Relaxed structures from a DFT study of these cases:
- RuO4 adsorbed on a full inhibitor layer of butanoic acid (bound by nPrCOOH → C4H7O2* + ½ H2; 6.3 per nm²) on bare Ru(0001)
- the reaction [C4H6O2]H* + RuO4 → [C4H6O2]ORuO2(OH)* at a full inhibitor layer of butanoic acid (bound by nPrCOOH → C4H7O2* + ½ H2; 6.3 per nm²) on bare Ru(0001)
- the reaction RuO4 → RuO3* + O* at a full inhibitor layer of butanoic acid (bound by nPrCOOH → C4H7O2* + ½ H2; 6.3 per nm²) on bare Ru(0001)
- the reaction RuO4 → RuO4* (between the inhibitors) at a full inhibitor layer of butanoic acid (bound by nPrCOOH → C4H7O2* + ½ H2; 6.3 per nm²) on bare Ru(0001)
- RuO4 adsorbed on a full inhibitor layer of butanoic acid (bound by nPrCOOH → C4H7O2* + ½ H2; 6.3 per nm²), less one molecule per cell, on bare Ru(0001)
- the reaction RuO4 → RuO3* + O* at a full inhibitor layer of butanoic acid (bound by nPrCOOH → C4H7O2* + ½ H2; 6.3 per nm²), less one molecule per cell, on bare Ru(0001)
- the reaction RuO4 → RuO4* (between the inhibitors) at a full inhibitor layer of butanoic acid (bound by nPrCOOH → C4H7O2* + ½ H2; 6.3 per nm²), less one molecule per cell, on bare Ru(0001)
- the reaction [C4H6O2]H* + RuO4 → [C4H6O2]ORuO2(OH)* at a full inhibitor layer of butanoic acid (bound by nPrCOOH → C4H7O2* + ½ H2; 6.3 per nm²), less one molecule per cell, on bare Ru(0001)

They can include metastable forms and reference structures, such as a clean host or a free molecule. Learned potentials proposed many of the starting structures, and made any amorphous part.

A slab (C36H63O22Ru101), relaxed in r2SCAN+rVV10 with the first 50 atoms held:
222
Lattice="13.485 0 0 -6.7425 11.6784 0 0 0 27.5" pbc="T T F"
Ru 0 1.557 6
Ru 2.697 1.557 6
Ru 5.394 1.557 6
Ru 8.091 1.557 6
Ru 10.788 1.557 6
Ru -1.349 3.893 6
Ru 1.348 3.893 6
Ru 4.045 3.893 6
Ru 6.742 3.893 6
Ru 9.439 3.893 6
Ru -2.697 6.229 6
Ru 0 6.229 6
Ru 2.697 6.229 6
Ru 5.394 6.229 6
Ru 8.091 6.229 6
Ru -4.046 8.564 6
Ru -1.349 8.564 6
Ru 1.348 8.564 6
Ru 4.045 8.564 6
Ru 6.742 8.564 6
Ru -5.394 10.9 6
Ru -2.697 10.9 6
Ru 0 10.9 6
Ru 2.697 10.9 6
Ru 5.394 10.9 6
Ru 1.348 0.779 8.126
Ru 4.045 0.779 8.126
Ru 6.742 0.779 8.126
Ru 9.439 0.779 8.126
Ru 12.136 0.779 8.126
Ru 0 3.114 8.126
Ru 2.697 3.114 8.126
Ru 5.394 3.114 8.126
Ru 8.091 3.114 8.126
Ru 10.788 3.114 8.126
Ru -1.349 5.45 8.126
Ru 1.348 5.45 8.126
Ru 4.045 5.45 8.126
Ru 6.742 5.45 8.126
Ru 9.439 5.45 8.126
Ru -2.697 7.786 8.126
Ru 0 7.786 8.126
Ru 2.697 7.786 8.126
Ru 5.394 7.786 8.126
Ru 8.091 7.786 8.126
Ru -4.046 10.121 8.126
Ru -1.349 10.121 8.126
Ru 1.348 10.121 8.126
Ru 4.045 10.121 8.126
Ru 6.742 10.121 8.126
Ru 0.004 1.556 10.248
Ru 8.086 1.556 10.243
Ru 6.748 3.893 10.248
Ru 9.442 3.895 10.248
Ru 4.041 8.568 10.243
Ru 2.692 1.562 10.26
Ru 5.398 1.551 10.254
Ru 10.789 1.555 10.254
Ru -1.34 3.886 10.262
Ru 1.347 3.885 10.265
Ru 4.044 3.889 10.257
Ru -2.698 6.228 10.254
Ru 0.008 6.229 10.256
Ru 2.693 6.231 10.252
Ru 5.399 6.227 10.255
Ru 8.088 6.226 10.261
Ru -4.051 8.568 10.256
Ru -1.34 8.563 10.26
Ru 1.346 8.565 10.271
Ru 6.748 8.566 10.262
Ru -5.4 10.899 10.267
Ru -2.7 10.9 10.257
Ru 0.01 10.897 10.262
Ru 2.694 10.899 10.257
Ru 5.398 10.894 10.258
Ru 1.337 0.767 12.317
Ru 4.043 0.776 12.265
Ru 6.76 0.79 12.309
Ru 9.479 0.765 12.264
Ru 12.088 0.779 12.27
Ru -0.001 3.112 12.327
Ru 2.733 3.104 12.319
Ru 5.384 3.121 12.286
Ru 8.101 3.098 12.284
Ru 10.795 3.073 12.276
Ru 1.345 5.428 12.3
Ru 4.045 5.449 12.259
Ru 9.468 5.434 12.296
Ru -1.374 5.462 12.287
Ru 6.753 5.463 12.307
Ru -2.701 7.783 12.264
Ru 0.006 7.803 12.319
Ru 2.721 7.773 12.303
Ru 5.36 7.806 12.292
Ru 8.088 7.765 12.311
Ru -4.029 10.111 12.3
Ru -1.38 10.141 12.295
Ru 1.355 10.113 12.335
Ru 6.734 10.146 12.321
Ru 4.039 10.164 12.278
O 8.147 2.873 14.327
O 5.256 3.242 14.347
O 1.259 5.25 14.34
O -1.571 5.569 14.344
O 1.206 0.62 14.388
O 6.994 0.945 14.368
O 3.023 3.094 14.413
O 0.108 3.321 14.382
O 9.687 5.346 14.365
O 6.837 5.657 14.359
O 2.927 7.636 14.377
O 7.994 7.584 14.367
O 5.152 7.888 14.365
O 0.056 8.021 14.379
O 1.24 9.931 14.421
O -3.835 10.026 14.371
O -1.611 10.304 14.366
O 6.723 10.416 14.391
H 10.531 2.665 14.771
C 7.774 1.802 14.883
C 0.678 4.303 14.944
C -2.683 5.482 14.944
C 7.379 6.641 14.945
C 4.152 3.296 14.954
C 4.036 7.822 14.956
C 0.615 8.986 14.984
C -2.729 10.216 14.951
C -6.176 11.378 14.975
H 11.106 1.273 15.688
C 10.74 2.302 15.788
H 3.073 10.014 16.03
H 4.812 10.061 15.961
H 8.768 0.438 16.058
H 3.234 0.76 16.158
C 8.388 1.452 16.207
H 11.548 2.908 16.194
H -1.865 7.623 16.169
H 4.982 0.671 16.287
H -3.602 7.586 16.295
C 4.179 3.702 16.404
C 0.707 4.327 16.446
H 3.842 4.75 16.412
C -2.667 5.663 16.424
C 7.277 6.675 16.445
C 4.022 8.129 16.421
C -2.747 10.448 16.427
H -0.11 1.805 16.48
H 6.293 4.043 16.471
H 1.852 6.116 16.537
C 0.541 8.942 16.491
C 3.974 9.66 16.538
C -6.276 11.437 16.478
H 6.669 8.721 16.571
C 4.05 0.275 16.704
C 9.503 2.367 16.667
H 9.127 3.389 16.732
H 1.487 3.623 16.739
H 6.328 6.205 16.71
C -2.69 7.162 16.719
H -0.221 3.903 16.834
H -1.765 5.22 16.842
H 0.148 6.35 16.776
H 1.355 8.288 16.812
H -0.366 8.399 16.751
H 8.36 8.489 16.827
H -3.654 10.017 16.848
H -0.072 10.975 16.818
H 6.276 10.958 16.772
H 1.553 1.553 16.909
H 3.405 3.144 16.937
H 9.957 5.179 16.881
H 8.046 6.007 16.85
H 3.156 7.673 16.9
H 4.921 7.745 16.896
H -1.891 9.958 16.886
H -5.483 10.799 16.881
H 7.598 1.368 16.957
C 0.978 5.692 17.038
C 0.547 1.158 17.059
C 5.526 3.582 17.098
C 7.385 8.061 17.062
H 5.792 2.525 17.176
H 1.598 10.672 17.187
C 0.604 10.245 17.266
H 9.776 2.064 17.682
C 4.019 10.138 17.98
H 3.899 11.223 18.044
C 3.95 0.549 18.197
C -2.597 7.424 18.214
H 3.907 1.617 18.417
H 5.195 5.256 18.44
C 0.169 1.201 18.531
C 5.502 4.206 18.486
C 1.175 5.64 18.544
H -2.71 8.483 18.454
H 4.969 9.88 18.454
H 3.05 0.092 18.616
H -1.636 7.086 18.612
C 7.174 8.026 18.569
H 3.223 9.685 18.575
H 4.809 0.136 18.73
H 12.607 0.923 18.679
H -3.379 6.88 18.745
C 0.288 10.025 18.74
H 2.041 5.025 18.806
H 6.166 7.688 18.825
H 0.294 2.204 18.942
O -1.879 3.868 18.903
H -0.732 9.664 18.889
H 6.486 4.17 18.955
H 0.302 5.209 19.041
H 1.34 6.637 18.962
H 7.872 7.337 19.049
H 7.313 9.014 19.014
H 0.78 0.514 19.125
H 4.793 3.694 19.143
O 8.954 4.687 19.122
H 0.957 9.279 19.176
H 0.409 10.947 19.312
Ru 10.222 3.847 19.91
O 9.753 2.234 20.187
O 10.581 4.613 21.38

A slab (C36H63O22Ru101), relaxed in r2SCAN+rVV10 with the first 50 atoms held:
222
Lattice="13.485 0 0 -6.7425 11.6784 0 0 0 27.5" pbc="T T F"
Ru 0 1.557 6
Ru 2.697 1.557 6
Ru 5.394 1.557 6
Ru 8.091 1.557 6
Ru 10.788 1.557 6
Ru -1.349 3.893 6
Ru 1.348 3.893 6
Ru 4.045 3.893 6
Ru 6.742 3.893 6
Ru 9.439 3.893 6
Ru -2.697 6.229 6
Ru 0 6.229 6
Ru 2.697 6.229 6
Ru 5.394 6.229 6
Ru 8.091 6.229 6
Ru -4.046 8.564 6
Ru -1.349 8.564 6
Ru 1.348 8.564 6
Ru 4.045 8.564 6
Ru 6.742 8.564 6
Ru -5.394 10.9 6
Ru -2.697 10.9 6
Ru 0 10.9 6
Ru 2.697 10.9 6
Ru 5.394 10.9 6
Ru 1.348 0.779 8.126
Ru 4.045 0.779 8.126
Ru 6.742 0.779 8.126
Ru 9.439 0.779 8.126
Ru 12.136 0.779 8.126
Ru 0 3.114 8.126
Ru 2.697 3.114 8.126
Ru 5.394 3.114 8.126
Ru 8.091 3.114 8.126
Ru 10.788 3.114 8.126
Ru -1.349 5.45 8.126
Ru 1.348 5.45 8.126
Ru 4.045 5.45 8.126
Ru 6.742 5.45 8.126
Ru 9.439 5.45 8.126
Ru -2.697 7.786 8.126
Ru 0 7.786 8.126
Ru 2.697 7.786 8.126
Ru 5.394 7.786 8.126
Ru 8.091 7.786 8.126
Ru -4.046 10.121 8.126
Ru -1.349 10.121 8.126
Ru 1.348 10.121 8.126
Ru 4.045 10.121 8.126
Ru 6.742 10.121 8.126
Ru 0.006 1.553 10.247
Ru 6.746 3.89 10.248
Ru 9.439 3.895 10.24
Ru -2.697 6.231 10.25
Ru 4.041 8.569 10.246
Ru 5.404 1.549 10.266
Ru 2.694 1.559 10.259
Ru 8.087 1.551 10.258
Ru 10.792 1.558 10.253
Ru -1.341 3.888 10.256
Ru 1.345 3.884 10.261
Ru 4.045 3.887 10.257
Ru 0.01 6.229 10.255
Ru 2.692 6.231 10.252
Ru 5.397 6.227 10.254
Ru 8.084 6.226 10.256
Ru -4.051 8.569 10.255
Ru -1.339 8.566 10.263
Ru 1.345 8.566 10.269
Ru 6.748 8.564 10.257
Ru -5.4 10.897 10.265
Ru -2.699 10.9 10.262
Ru 0.009 10.904 10.271
Ru 2.694 10.899 10.26
Ru 5.396 10.894 10.252
Ru 1.335 0.758 12.319
Ru 4.043 0.774 12.269
Ru 6.77 0.799 12.347
Ru 9.484 0.771 12.284
Ru 12.106 0.782 12.26
Ru -0.01 3.107 12.314
Ru 2.724 3.097 12.308
Ru 5.377 3.123 12.298
Ru 8.103 3.107 12.278
Ru 10.798 3.089 12.259
Ru 1.343 5.42 12.302
Ru 4.04 5.444 12.257
Ru 9.467 5.437 12.283
Ru -1.376 5.465 12.283
Ru 6.748 5.461 12.301
Ru -2.701 7.785 12.262
Ru 0.005 7.798 12.318
Ru 2.719 7.769 12.301
Ru 5.358 7.803 12.292
Ru 8.086 7.764 12.303
Ru -4.03 10.111 12.303
Ru -1.38 10.144 12.307
Ru 1.353 10.105 12.327
Ru 6.728 10.138 12.311
Ru 4.044 10.151 12.271
O 8.146 2.987 14.312
O 1.237 5.212 14.345
O 9.678 5.328 14.342
O -1.583 5.564 14.346
O 1.156 0.597 14.395
O 7.053 1.03 14.441
H 10.141 1.312 14.373
O 2.971 3.025 14.387
O 0.053 3.301 14.37
O 5.197 3.272 14.373
O 6.836 5.65 14.352
O 2.924 7.579 14.371
O 8.002 7.572 14.353
O 5.146 7.853 14.371
O 0.058 8.006 14.385
O 1.261 9.902 14.396
O -3.843 10.026 14.376
O -1.618 10.299 14.389
O 6.684 10.386 14.377
C 0.624 4.279 14.94
C -2.698 5.442 14.935
C 7.395 6.626 14.935
C 7.701 1.989 14.953
C 4.077 3.272 14.954
C 4.037 7.708 14.959
C 0.627 8.971 14.974
C -2.74 10.207 14.967
C -6.227 11.35 14.97
H 2.798 11.52 15.187
C 10.151 0.736 15.323
H 11.192 0.434 15.461
H 3.107 0.703 16.187
H -1.856 7.492 16.242
H 4.857 0.697 16.341
H 3.057 9.721 16.33
H 4.789 9.81 16.259
C 9.655 1.632 16.447
C 8.138 1.928 16.389
H 10.206 2.577 16.417
C 4.02 3.669 16.405
C 0.611 4.307 16.44
H 3.602 4.688 16.4
C -2.7 5.537 16.424
C 7.347 6.647 16.435
C -2.78 10.424 16.449
H -0.444 1.691 16.494
H 6.098 4.131 16.545
H 1.682 6.137 16.522
H -3.586 7.494 16.464
C 4.027 7.825 16.454
C 0.556 9 16.48
C -6.351 11.398 16.471
H 6.584 8.633 16.64
H -0.106 11.025 16.611
C 3.939 0.251 16.74
H 6.445 6.119 16.748
H 8.307 8.545 16.683
H 1.409 3.634 16.758
H -0.31 3.845 16.799
H -1.823 5.036 16.826
H 9.898 5.049 16.83
H 8.172 6.028 16.801
H -0.02 6.316 16.785
C -2.665 7.021 16.808
H -0.356 8.484 16.781
C 3.964 9.319 16.78
H 6.264 10.809 16.76
H 7.57 1.165 16.913
H 1.254 1.63 16.875
H 7.952 2.892 16.863
H 3.269 3.047 16.897
H 3.16 7.307 16.865
H 4.927 7.381 16.873
H 1.373 8.373 16.851
H -3.672 9.946 16.856
H -1.907 9.969 16.914
H 1.593 10.832 16.91
H -5.485 10.869 16.884
C 0.832 5.682 17.035
C 7.408 8.04 17.04
C 0.305 1.12 17.05
C 0.621 10.38 17.109
C 5.335 3.648 17.159
H 5.66 2.613 17.289
H 9.872 1.176 17.417
C 3.806 0.513 18.233
C -2.475 7.214 18.305
C 4.003 9.607 18.271
H 4.868 5.355 18.415
C -0.038 1.105 18.532
H 3.755 1.58 18.458
C 5.218 4.323 18.518
C 1.054 5.629 18.538
H 3.806 10.661 18.479
H 2.9 0.049 18.629
H -1.493 6.857 18.625
C 7.372 7.998 18.56
H -2.565 8.265 18.589
C 0.382 10.33 18.612
H 12.449 0.689 18.699
O 8.675 4.351 18.707
H 4.975 9.355 18.698
H 4.656 0.101 18.78
H 1.957 5.059 18.78
H 3.25 9.02 18.802
H -0.606 9.926 18.847
H -0.037 2.112 18.95
O 11.357 3.66 18.893
H -3.223 6.652 18.866
H 6.454 7.528 18.923
H 6.182 4.346 19.029
H 0.214 5.147 19.045
H 1.17 6.63 18.963
H 8.204 7.415 18.957
H 7.425 9.001 18.991
H 0.672 0.498 19.101
H 1.116 9.69 19.105
H 0.461 11.322 19.062
H 4.503 3.804 19.162
Ru 9.829 3.494 19.645
O 9.398 1.844 19.703
O 9.882 4.143 21.212

A slab (C36H63O18Ru100), relaxed in r2SCAN+rVV10 with the first 50 atoms held:
217
Lattice="13.485 0 0 -6.7425 11.6784 0 0 0 27.5" pbc="T T F"
Ru 0 1.557 6
Ru 2.697 1.557 6
Ru 5.394 1.557 6
Ru 8.091 1.557 6
Ru 10.788 1.557 6
Ru -1.349 3.893 6
Ru 1.348 3.893 6
Ru 4.045 3.893 6
Ru 6.742 3.893 6
Ru 9.439 3.893 6
Ru -2.697 6.229 6
Ru 0 6.229 6
Ru 2.697 6.229 6
Ru 5.394 6.229 6
Ru 8.091 6.229 6
Ru -4.046 8.564 6
Ru -1.349 8.564 6
Ru 1.348 8.564 6
Ru 4.045 8.564 6
Ru 6.742 8.564 6
Ru -5.394 10.9 6
Ru -2.697 10.9 6
Ru 0 10.9 6
Ru 2.697 10.9 6
Ru 5.394 10.9 6
Ru 1.348 0.779 8.126
Ru 4.045 0.779 8.126
Ru 6.742 0.779 8.126
Ru 9.439 0.779 8.126
Ru 12.136 0.779 8.126
Ru 0 3.114 8.126
Ru 2.697 3.114 8.126
Ru 5.394 3.114 8.126
Ru 8.091 3.114 8.126
Ru 10.788 3.114 8.126
Ru -1.349 5.45 8.126
Ru 1.348 5.45 8.126
Ru 4.045 5.45 8.126
Ru 6.742 5.45 8.126
Ru 9.439 5.45 8.126
Ru -2.697 7.786 8.126
Ru 0 7.786 8.126
Ru 2.697 7.786 8.126
Ru 5.394 7.786 8.126
Ru 8.091 7.786 8.126
Ru -4.046 10.121 8.126
Ru -1.349 10.121 8.126
Ru 1.348 10.121 8.126
Ru 4.045 10.121 8.126
Ru 6.742 10.121 8.126
Ru 0.005 1.554 10.246
Ru 9.44 3.895 10.242
Ru 4.041 8.568 10.244
Ru 5.404 1.55 10.267
Ru 2.694 1.557 10.258
Ru 8.085 1.554 10.253
Ru 10.791 1.558 10.251
Ru -1.343 3.889 10.258
Ru 1.345 3.885 10.26
Ru 4.046 3.887 10.257
Ru 6.745 3.89 10.253
Ru -2.697 6.232 10.252
Ru 0.007 6.229 10.258
Ru 2.692 6.23 10.251
Ru 5.397 6.226 10.253
Ru 8.086 6.226 10.258
Ru -4.049 8.569 10.254
Ru -1.34 8.566 10.263
Ru 1.344 8.566 10.271
Ru 6.747 8.565 10.259
Ru -5.399 10.897 10.266
Ru -2.698 10.901 10.261
Ru 0.009 10.904 10.275
Ru 2.695 10.898 10.258
Ru 5.394 10.894 10.251
Ru 1.334 0.76 12.317
Ru 4.043 0.775 12.269
Ru 9.485 0.768 12.275
Ru 12.094 0.782 12.262
Ru -0.011 3.107 12.317
Ru 2.722 3.097 12.304
Ru 5.377 3.123 12.304
Ru 8.11 3.103 12.283
Ru 10.795 3.08 12.262
Ru 1.345 5.422 12.298
Ru 4.041 5.444 12.256
Ru 9.467 5.438 12.289
Ru -1.377 5.465 12.29
Ru 6.747 5.461 12.306
Ru -2.701 7.787 12.263
Ru 0.003 7.8 12.322
Ru 2.718 7.769 12.3
Ru 5.357 7.802 12.292
Ru 8.089 7.766 12.3
Ru -4.029 10.112 12.304
Ru -1.38 10.145 12.309
Ru 1.358 10.11 12.331
Ru 6.728 10.139 12.313
Ru 4.044 10.157 12.274
Ru 6.775 0.8 12.352
O 8.169 2.984 14.328
O 1.242 5.224 14.347
O 1.159 0.603 14.398
O 2.956 3.031 14.39
O 0.057 3.311 14.384
O 5.185 3.283 14.394
O 9.671 5.337 14.367
O -1.586 5.561 14.374
O 6.839 5.655 14.374
O 2.919 7.57 14.378
O 8.004 7.581 14.353
O 5.144 7.84 14.379
O 0.058 8.017 14.401
O 1.268 9.914 14.407
O -3.844 10.031 14.387
O -1.617 10.31 14.402
O 6.697 10.383 14.393
O 7.055 1.037 14.464
H 10.307 1.422 14.663
C 0.627 4.294 14.939
C 7.394 6.641 14.936
C 7.691 2.005 14.969
C 4.056 3.295 14.956
C -2.704 5.449 14.952
C 4.032 7.704 14.96
C 0.627 8.986 14.979
C -2.742 10.223 14.972
C -6.226 11.358 14.972
H 2.84 11.67 15.396
C 10.184 0.878 15.61
H 11.185 0.554 15.902
H 3.082 0.725 16.159
H -1.881 7.517 16.235
H 3.045 9.744 16.242
H 4.774 9.833 16.168
H 4.827 0.744 16.336
H -0.395 1.747 16.403
C 8.034 2.002 16.439
C 3.97 3.734 16.396
C 0.604 4.346 16.443
H 3.55 4.75 16.357
C -2.713 5.562 16.45
C 7.34 6.701 16.441
H 1.648 6.189 16.459
H -3.605 7.514 16.483
C 4.016 7.859 16.453
C 0.547 9.029 16.488
C -2.789 10.461 16.454
C -6.361 11.435 16.474
C 9.547 1.787 16.65
H 10.052 2.757 16.623
H 6.037 4.201 16.55
H 8.28 8.616 16.593
H 6.561 8.681 16.584
H -0.11 11.055 16.575
C 3.909 0.29 16.728
C 3.95 9.365 16.712
H 1.279 1.658 16.849
H 1.394 3.675 16.782
H -0.325 3.893 16.793
H 9.879 5.078 16.85
H 8.174 6.1 16.82
H 6.437 6.184 16.766
H -0.041 6.353 16.776
C -2.678 7.048 16.819
H -0.369 8.519 16.787
H 6.238 10.871 16.767
H 7.455 1.232 16.941
H 7.756 2.972 16.851
H 3.215 3.12 16.891
H -1.837 5.062 16.86
H 3.148 7.355 16.879
H 4.916 7.434 16.892
H 1.362 8.409 16.875
H -3.678 9.981 16.865
H -1.913 10.022 16.929
H -5.51 10.903 16.911
H 1.58 10.864 16.911
C 0.313 1.176 17.007
C 0.825 5.732 17.009
C 7.398 8.115 16.993
C 0.604 10.417 17.098
C 5.27 3.731 17.169
H 5.59 2.698 17.324
H 9.693 1.387 17.659
C 3.753 0.568 18.216
C 3.986 9.724 18.186
C -2.463 7.264 18.309
H 3.811 10.792 18.337
H 3.651 1.634 18.426
H 4.813 5.471 18.383
C -0.08 1.222 18.476
C 5.137 4.434 18.512
C 1.104 5.713 18.504
C 7.393 8.141 18.513
H 2.864 0.069 18.611
H 12.405 0.804 18.625
H -1.458 6.958 18.609
H -2.593 8.312 18.586
H 4.95 9.475 18.635
C 0.334 10.386 18.596
H 2.024 5.162 18.722
H 3.215 9.181 18.74
H 4.614 0.2 18.778
H -0.657 9.979 18.817
H -0.087 2.247 18.855
H -3.172 6.676 18.898
H 1.219 6.723 18.906
H 8.261 7.619 18.92
H 6.502 7.651 18.917
H 7.411 9.164 18.898
H 0.389 11.385 19.035
H 0.611 0.644 19.095
H 4.396 3.942 19.149
H 6.085 4.446 19.054
H 0.296 5.227 19.059
H 1.061 9.757 19.116

A slab (C36H63O22Ru101), relaxed in r2SCAN+rVV10 with the first 50 atoms held:
222
Lattice="13.485 0 0 -6.7425 11.6784 0 0 0 27.5" pbc="T T F"
Ru 0 1.557 6
Ru 2.697 1.557 6
Ru 5.394 1.557 6
Ru 8.091 1.557 6
Ru 10.788 1.557 6
Ru -1.349 3.893 6
Ru 1.348 3.893 6
Ru 4.045 3.893 6
Ru 6.742 3.893 6
Ru 9.439 3.893 6
Ru -2.697 6.229 6
Ru 0 6.229 6
Ru 2.697 6.229 6
Ru 5.394 6.229 6
Ru 8.091 6.229 6
Ru -4.046 8.564 6
Ru -1.349 8.564 6
Ru 1.348 8.564 6
Ru 4.045 8.564 6
Ru 6.742 8.564 6
Ru -5.394 10.9 6
Ru -2.697 10.9 6
Ru 0 10.9 6
Ru 2.697 10.9 6
Ru 5.394 10.9 6
Ru 1.348 0.779 8.126
Ru 4.045 0.779 8.126
Ru 6.742 0.779 8.126
Ru 9.439 0.779 8.126
Ru 12.136 0.779 8.126
Ru 0 3.114 8.126
Ru 2.697 3.114 8.126
Ru 5.394 3.114 8.126
Ru 8.091 3.114 8.126
Ru 10.788 3.114 8.126
Ru -1.349 5.45 8.126
Ru 1.348 5.45 8.126
Ru 4.045 5.45 8.126
Ru 6.742 5.45 8.126
Ru 9.439 5.45 8.126
Ru -2.697 7.786 8.126
Ru 0 7.786 8.126
Ru 2.697 7.786 8.126
Ru 5.394 7.786 8.126
Ru 8.091 7.786 8.126
Ru -4.046 10.121 8.126
Ru -1.349 10.121 8.126
Ru 1.348 10.121 8.126
Ru 4.045 10.121 8.126
Ru 6.742 10.121 8.126
Ru 2.696 1.559 10.247
Ru -1.343 3.88 10.245
Ru 9.435 3.889 10.243
Ru 0.008 6.233 10.249
Ru 2.698 6.237 10.248
Ru 0 1.558 10.252
Ru 5.398 1.555 10.253
Ru 8.09 1.556 10.257
Ru 10.79 1.556 10.258
Ru 1.35 3.889 10.257
Ru 4.043 3.895 10.25
Ru 6.744 3.893 10.251
Ru -2.697 6.229 10.252
Ru 5.4 6.227 10.255
Ru 8.087 6.231 10.258
Ru -4.043 8.567 10.254
Ru -1.347 8.559 10.268
Ru 1.349 8.562 10.261
Ru 4.047 8.569 10.262
Ru 6.748 8.563 10.253
Ru -5.398 10.898 10.261
Ru -2.695 10.896 10.253
Ru 0.007 10.9 10.258
Ru 2.701 10.906 10.251
Ru 5.394 10.9 10.253
Ru 9.445 0.748 12.341
Ru 1.358 0.758 12.3
Ru 4.042 0.776 12.258
Ru 6.731 0.794 12.312
Ru 12.127 0.784 12.343
Ru 0.028 3.133 12.304
Ru 2.723 3.095 12.295
Ru 5.366 3.135 12.282
Ru 8.069 3.105 12.3
Ru 10.776 3.138 12.33
Ru 1.36 5.432 12.292
Ru 4.041 5.448 12.256
Ru 9.433 5.434 12.256
Ru -1.353 5.471 12.265
Ru 6.759 5.457 12.312
Ru -2.7 7.75 12.316
Ru 0.025 7.8 12.308
Ru 2.724 7.774 12.298
Ru 5.374 7.797 12.292
Ru 8.087 7.765 12.291
Ru -4.017 10.109 12.291
Ru -1.375 10.135 12.295
Ru 1.347 10.103 12.303
Ru 4.045 10.133 12.277
Ru 6.758 10.133 12.315
O 10.724 3.313 14.244
O 1.318 0.576 14.347
O 9.482 0.565 14.27
O 12.131 0.815 14.272
O 5.165 3.32 14.346
O 1.314 5.242 14.341
O -1.468 5.595 14.3
O 8.007 7.582 14.329
O -3.821 10.057 14.347
O 6.737 1.027 14.382
O 7.95 2.921 14.35
O 2.954 2.965 14.381
O 0.135 3.33 14.359
O 6.909 5.627 14.4
O -2.746 7.422 14.432
O 2.946 7.674 14.376
O 5.177 7.876 14.367
O 0.12 7.992 14.363
O 1.241 9.937 14.358
O -1.59 10.237 14.37
O 6.893 10.33 14.375
C 7.351 1.98 14.947
C 4.062 3.18 14.946
C 0.677 4.318 14.929
C -2.246 6.372 14.922
C 7.414 6.654 14.943
C 0.64 8.992 14.938
C -2.715 10.157 14.942
C -6.076 11.341 14.938
C 4.055 7.855 14.951
Ru 10.721 1.672 15.058
H 4.84 10.135 15.913
H 3.104 10.099 15.969
H 9.831 5.416 16.092
H 3.111 0.59 16.216
H 4.942 5.311 16.153
H 4.851 0.601 16.342
H -0.173 1.795 16.34
C -2.672 5.87 16.28
C 7.425 1.979 16.449
C 4.086 3.377 16.432
C 0.586 4.409 16.429
H 3.209 5.335 16.378
C 7.34 6.787 16.443
C 4.039 8.21 16.404
H 6.668 8.808 16.419
C 0.546 9.037 16.439
C -2.758 10.323 16.431
C -6.222 11.466 16.434
H -2.024 5.032 16.536
H -0.159 6.402 16.497
H 8.376 8.642 16.505
C 3.996 9.742 16.488
H 1.557 6.304 16.565
H -0.148 11.048 16.563
H 8.246 1.305 16.715
H 1.508 1.662 16.747
H 8.631 3.718 16.744
H -0.328 3.901 16.747
H 6.91 4.039 16.745
C 4.129 4.874 16.74
H -0.371 8.517 16.718
H 6.337 10.973 16.724
C 3.949 0.14 16.753
H 6.521 1.513 16.844
O 10.679 1.736 16.76
H 4.975 2.898 16.842
H 1.409 3.817 16.841
H 6.414 6.325 16.787
H 1.359 8.422 16.833
H -3.653 9.84 16.819
H 1.555 10.888 16.83
C 0.529 1.218 16.939
H 3.206 2.916 16.879
C 0.652 5.832 16.947
H 8.14 6.178 16.873
H 3.168 7.769 16.889
H 4.934 7.834 16.894
C 7.451 8.227 16.906
H -1.89 9.855 16.888
H -5.415 10.889 16.895
C 7.668 3.332 17.091
C 0.596 10.422 17.053
H -3.461 7.653 17.193
C -2.76 6.855 17.435
H -1.787 7.331 17.586
C 4.033 10.229 17.926
H 3.918 11.313 17.972
C 4.325 5.123 18.228
C 3.832 0.384 18.25
C 0.165 1.314 18.412
C 7.383 8.364 18.418
H 4.978 9.965 18.408
H 3.711 1.443 18.484
C 0.596 5.908 18.463
H 4.235 6.182 18.48
H 3.231 9.775 18.512
H 12.625 0.975 18.576
C 7.667 3.208 18.608
H 5.311 4.782 18.553
H 9.307 5.73 18.637
C 0.375 10.368 18.558
C -3.171 6.144 18.718
H 7.422 9.412 18.726
H -3.775 11.535 18.661
H 4.717 0.025 18.778
H 0.23 2.346 18.768
H 3.582 4.579 18.816
H 0.609 6.944 18.812
H 6.454 7.942 18.815
H -0.597 9.932 18.805
H 8.492 2.571 18.939
H -2.503 5.307 18.934
H -0.311 5.44 18.852
H 1.447 5.395 18.917
H 8.208 7.842 18.906
H 0.828 0.708 19.035
H 6.735 2.759 18.966
H 1.134 9.753 19.047
H 0.421 11.364 19.005
H 7.775 4.177 19.1
H -3.154 6.818 19.576
